Computed values

1. hydrolysis of the Si–Br bond in SiH2(SiH3)–Br (a cluster model of halogen-etched silicon) in aqueous solution, +3 explicit H2O, pure H2O, associative: PBE0-D3(BJ)/SMD//B3LYP-D4 (remark: this method missed its lab check) Gibbs energy of the reactant complex relative to the separated reactants (25 °C) 22.9 kJ/mol, Gibbs energy of the intermediate relative to the separated reactants (adduct, 25 °C) 9.6 kJ/mol, Gibbs energy of the product complex relative to the separated reactants (25 °C) -15.7 kJ/mol
2. the aqueous cleavage of the Si-N bond of Si(OH)F2-NHSiH3 (a cluster model of silicon nitride) by F⁻, 3 further explicit waters, etchant at 1 mol/L, associative path: LC-ωPBE-D3(BJ)/SMD//B3LYP-D4 (remark: this method missed its lab check) Gibbs energy of the reactant complex relative to the separated reactants (25 °C) 17.1 kJ/mol, Gibbs energy of the first transition state relative to the separated reactants (Si-O forms and 2 H transfers, 25 °C) 42.3 kJ/mol, Gibbs energy of the first intermediate relative to the separated reactants (adduct, 25 °C) 20.8 kJ/mol, Gibbs energy of the second transition state relative to the separated reactants (2 H transfers, 25 °C) 35.5 kJ/mol, Gibbs energy of the second intermediate relative to the separated reactants (adduct, 25 °C) 5.7 kJ/mol, Gibbs energy of the third transition state relative to the separated reactants (Si-F forms, 25 °C) 46.9 kJ/mol
3. aqueous cleavage of the Si-Si bond of Si(SiH3)(CH3)(OH)-SiH3 (a cluster model of silicon with carbon) by HF2⁻, extra explicit waters: 3, etchant: 1 M, mechanism: associative: DLPNO-CCSD(T)/CBS//B3LYP-D4 plus ωB97M-V/SMD solvation (remark: this method missed its lab check) Gibbs energy of the reactant complex relative to the separated reactants (25 °C) 19.5 kJ/mol, Gibbs energy of the first transition state relative to the separated reactants (Si-F forms, 25 °C) 67.7 kJ/mol, Gibbs energy of the first intermediate relative to the separated reactants (adduct, 25 °C) 55.7 kJ/mol, Gibbs energy of the second transition state relative to the separated reactants (Si-Si breaks, 25 °C) 73.8 kJ/mol, Gibbs energy of the second intermediate relative to the separated reactants (with the bond broken and a new group on the center, 25 °C) 54.4 kJ/mol, Gibbs energy of the third transition state relative to the separated reactants (3 H transfers, 25 °C) 58.6 kJ/mol
4. the aqueous oxidation of the Si-B bond of SiH2(OH)-BH3⁻ (a cluster model of boron-doped silicon) by H2O2, 3 further explicit waters, etchant at 1 mol/L, one-step oxidation: DLPNO-CCSD(T)/CBS//B3LYP-D4 plus ωB97M-V/SMD solvation (remark: this method missed its lab check) Gibbs energy of the reactant complex relative to the separated reactants (25 °C) 25.6 kJ/mol, Gibbs energy of the transition state relative to the separated reactants (Si-O forms, B-O forms, Si-B breaks, O-O breaks and H transfer, 25 °C) 124.1 kJ/mol, Gibbs energy of the product complex relative to the separated reactants (25 °C) -472.9 kJ/mol
5. aqueous cleavage of the Al-O bond of Al(OH)2(H2O)-OSi(OH)3 (a cluster model of a silicate of Al) by NH2OH (by its O), explicit solvation by 3 further H2O, 1 mol dm⁻³ etchant, mechanism in which the metal first coordinates the new ligand: ωB97M-V/C-PCM//B3LYP-D4 (remark: this method missed its lab check; includes the metal's uptake of water; the metal may hold too few waters; forms with a further bridge, which can be much lower, were left out) Gibbs energy of the reactant complex relative to the separated reactants (25 °C) -35.5 kJ/mol, Gibbs energy of the first transition state relative to the separated reactants (Al-O forms, 25 °C) 13.5 kJ/mol, Gibbs energy of the first intermediate relative to the separated reactants (with the bond whole and a new group other than water on the metal, 25 °C) -29.8 kJ/mol, Gibbs energy of the second transition state relative to the separated reactants (2 H transfers, 25 °C) 25.9 kJ/mol, Gibbs energy of the second intermediate relative to the separated reactants (with the bond whole and a new group other than water on the metal, 25 °C) -2.8 kJ/mol, Gibbs energy of the third transition state relative to the separated reactants (Al-O breaks, 25 °C) 7.5 kJ/mol
6. wet-etch step in which aqueous OH⁻ cleaves the Ge-H bond of the Ge cluster model GeH(GeH3)2-H, 4 additional explicit water molecules, 1 M etchant, direct pathway without adduct formation: r2SCAN-D4/SMD//B3LYP-D4 (remark: this method missed its lab check) Gibbs energy of the reactant complex relative to the separated reactants (25 °C) 28.1 kJ/mol, Gibbs energy of the intermediate relative to the separated reactants (with the bond broken and a new group on the center, 25 °C) 105.9 kJ/mol, Gibbs energy of the second transition state relative to the separated reactants (H transfer, 25 °C) 105.3 kJ/mol, Gibbs energy of the product complex relative to the separated reactants (25 °C) 14.0 kJ/mol
7. the aqueous cleavage of the Ge-Si bond of GeH2(SiH3)-SiH3 (a cluster model of SiGe) by F⁻, 3 further explicit waters, etchant at 1 mol/L, direct path with no adduct: ωB97M-V/C-PCM//B3LYP-D4 (remark: this method missed its lab check) Gibbs energy of the reactant complex relative to the separated reactants (25 °C) 43.6 kJ/mol, Gibbs energy of the first transition state relative to the separated reactants (Ge-F forms, Ge-O forms and Ge-Si breaks, 25 °C) 164.7 kJ/mol, Gibbs energy of the intermediate relative to the separated reactants (with the bond broken and a new group on the center, 25 °C) 154.7 kJ/mol, Gibbs energy of the second transition state relative to the separated reactants (H transfer, 25 °C) 160.9 kJ/mol, Gibbs energy of the product complex relative to the separated reactants (25 °C) 55.9 kJ/mol
8. the aqueous cleavage of the In-O bond of In(OH)2(H2O)-OSn(OH)3 (a cluster model of an oxide of In, Ga, Zn or Sn, such as IGZO or ITO) by H2O2 (keeping its O-O bond), 3 further explicit waters, etchant at 1 mol/L, a path on which the metal first binds the new group: PBE0-D3(BJ)/SMD//B3LYP-D4 (remark: this method missed its lab check; includes the metal's uptake of water; the metal may hold too few waters; forms with a further bridge, which can be much lower, were left out) Gibbs energy of the reactant complex relative to the separated reactants (25 °C) -57.1 kJ/mol, Gibbs energy of the first transition state relative to the separated reactants (In-O forms, 25 °C) -46.2 kJ/mol, Gibbs energy of the first intermediate relative to the separated reactants (with the bond whole and a new group other than water on the metal, 25 °C) -58.5 kJ/mol, Gibbs energy of the second transition state relative to the separated reactants (2 H transfers, 25 °C) -53.2 kJ/mol, Gibbs energy of the second intermediate relative to the separated reactants (with the bond whole and a new group other than water on the metal, 25 °C) -62.1 kJ/mol, Gibbs energy of the third transition state relative to the separated reactants (In-O breaks, 25 °C) -27.3 kJ/mol
9. the aqueous cleavage of the Sc-O bond of Sc(OH)2(H2O)-OSc(OH)2(H2O) (a cluster model of Sc2O3) by HCl, 3 further explicit waters, etchant at 1 mol/L, its parts already together, a path on which the metal first binds the new group: LC-ωPBE-D3(BJ)/SMD//B3LYP-D4 (remark: this method missed its lab check; includes the metal's uptake of water; the metal may hold too few waters; forms with a further bridge, which can be much lower, were left out) Gibbs energy of the reactant complex relative to the separated reactants (25 °C) -97.5 kJ/mol, Gibbs energy of the first transition state relative to the separated reactants (Sc-Cl forms, 25 °C) -85.1 kJ/mol, Gibbs energy of the intermediate relative to the separated reactants (with the bond whole and a new group other than water on the metal, 25 °C) -113.9 kJ/mol, Gibbs energy of the second transition state relative to the separated reactants (Sc-O breaks, 25 °C) -51.1 kJ/mol, Gibbs energy of the product complex relative to the separated reactants (25 °C) -82.3 kJ/mol
10. Si-O bond breaking by OH⁻(aq) in SiO2 modeled as a Si(OH)3-OSiH3 cluster, extra explicit waters: 2, etchant: 1 M, mechanism: associative: DLPNO-CCSD(T)/CBS//B3LYP-D4 plus ωB97M-V/SMD solvation (remark: this method missed its lab check) Gibbs energy of the reactant complex relative to the separated reactants (25 °C) -25.2 kJ/mol, Gibbs energy of the first transition state relative to the separated reactants (Si-O forms, 25 °C) 27.7 kJ/mol, Gibbs energy of the intermediate relative to the separated reactants (adduct, 25 °C) -7.0 kJ/mol, Gibbs energy of the second transition state relative to the separated reactants (Si-O breaks, 25 °C) 15.4 kJ/mol, Gibbs energy of the product complex relative to the separated reactants (25 °C) -25.5 kJ/mol
11. Si–O bond scission by the OH⁻ ion in water for the SiH2(OSiH3)–OSiH3 cluster model of hydrogen silsesquioxane (HSQ), extra explicit waters: 3, etchant: 1 M, mechanism: associative: ωB97M-V/SMD//B3LYP-D4 (remark: this method missed its lab check) Gibbs energy of the reactant complex relative to the separated reactants (25 °C) 38.5 kJ/mol, Gibbs energy of the first transition state relative to the separated reactants (Si-O forms and H transfer, 25 °C) 40.1 kJ/mol, Gibbs energy of the intermediate relative to the separated reactants (adduct, 25 °C) -2.1 kJ/mol, Gibbs energy of the second transition state relative to the separated reactants (Si-O breaks, 25 °C) 16.6 kJ/mol, Gibbs energy of the product complex relative to the separated reactants (25 °C) -8.4 kJ/mol
12. In-As bond breaking by OH⁻(aq) in InAs modeled as an In(OH)2(H2O)-AsH2 cluster, hydrolysis reaction, 3 additional explicit waters, etchant concentration 1 mol/L: LC-ωPBE-D3(BJ)/SMD//B3LYP-D4 (remark: this method missed its lab check; includes the metal's uptake of water; the metal may hold too few waters) Gibbs energy of the reactant complex relative to the separated reactants (25 °C) -32.7 kJ/mol, Gibbs energy of the intermediate relative to the separated reactants (with the bond broken and no new group other than water on the metal, 25 °C) 65.0 kJ/mol, Gibbs energy of the second transition state relative to the separated reactants (H transfer, 25 °C) 75.0 kJ/mol, Gibbs energy of the product complex relative to the separated reactants (25 °C) 7.0 kJ/mol
13. aqueous-phase reaction Ge(GeH3)(SiH3)(OH)-GeH3 + OH⁻ (Ge–Ge cleavage, SiGe cluster model), extra explicit waters: 3, etchant: 1 M, mechanism: associative: LC-ωPBE-D3(BJ)/SMD//B3LYP-D4 (remark: this method missed its lab check) Gibbs energy of the reactant complex relative to the separated reactants (25 °C) 15.1 kJ/mol, Gibbs energy of the first transition state relative to the separated reactants (Ge-O forms and H transfer, 25 °C) 36.5 kJ/mol, Gibbs energy of the first intermediate relative to the separated reactants (adduct, 25 °C) 36.4 kJ/mol, Gibbs energy of the second transition state relative to the separated reactants (Ge-Ge breaks, 25 °C) 86.6 kJ/mol, Gibbs energy of the second intermediate relative to the separated reactants (with the bond broken and a new group on the center, 25 °C) 74.7 kJ/mol, Gibbs energy of the third transition state relative to the separated reactants (H transfer, 25 °C) 92.5 kJ/mol
14. NH3-assisted Si(NH2)2F-NHSiH3 + H2O reaction (aqueous Si–N cleavage, silicon nitride cluster model), extra explicit waters: 3, etchant: 1 M, mechanism: associative: PBE0-D3(BJ)/SMD//B3LYP-D4 (remark: this method missed its lab check) Gibbs energy of the reactant complex relative to the separated reactants (25 °C) 22.3 kJ/mol, Gibbs energy of the first transition state relative to the separated reactants (Si-O forms and H transfer, 25 °C) 46.6 kJ/mol, Gibbs energy of the first intermediate relative to the separated reactants (adduct, 25 °C) 20.3 kJ/mol, Gibbs energy of the second intermediate relative to the separated reactants (adduct, 25 °C) -20.0 kJ/mol, Gibbs energy of the third intermediate relative to the separated reactants (adduct, 25 °C) -1.5 kJ/mol, Gibbs energy of the fourth transition state relative to the separated reactants (H transfer, 25 °C) 24.6 kJ/mol
15. the aqueous cleavage of the Si-N bond of Si(OSiH3)(NH2)2-NHSiH3 (a cluster model of silicon oxynitride) by water, 3 further explicit waters, in pure water, associative path: ωB97M-V/SMD//B3LYP-D4 (remark: this method missed its lab check) Gibbs energy of the reactant complex relative to the separated reactants (25 °C) 15.7 kJ/mol, Gibbs energy of the first transition state relative to the separated reactants (Si-O forms, 25 °C) 83.7 kJ/mol, Gibbs energy of the first intermediate relative to the separated reactants (adduct, 25 °C) -11.4 kJ/mol, Gibbs energy of the second intermediate relative to the separated reactants (adduct, 25 °C) 39.2 kJ/mol, Gibbs energy of the third intermediate relative to the separated reactants (adduct, 25 °C) 11.3 kJ/mol, Gibbs energy of the fourth transition state relative to the separated reactants (Si-N breaks, 25 °C) 15.7 kJ/mol
16. the aqueous cleavage of the Si-N bond of Si(NH2)F2-NHSiH3 (a cluster model of silicon nitride) by water (helped by H3PO4), 3 further explicit waters, etchant at 1 mol/L, associative path: LC-ωPBE-D3(BJ)/SMD//B3LYP-D4 (remark: this method missed its lab check) Gibbs energy of the reactant complex relative to the separated reactants (25 °C) 32.1 kJ/mol, Gibbs energy of the first transition state relative to the separated reactants (Si-O forms, 25 °C) 43.5 kJ/mol, Gibbs energy of the first intermediate relative to the separated reactants (adduct, 25 °C) -21.4 kJ/mol, Gibbs energy of the second transition state relative to the separated reactants (Si-O forms, 25 °C) 3.0 kJ/mol, Gibbs energy of the second intermediate relative to the separated reactants (adduct, 25 °C) -18.9 kJ/mol, Gibbs energy of the third transition state relative to the separated reactants (2 H transfers, 25 °C) -9.5 kJ/mol